DFT results

Within RPA@r²SCAN, ScGa5N6 (Cm) is found to have a ΔE_mix vs. F-43m GaN and F-43m ScN of 44.28 meV/atom.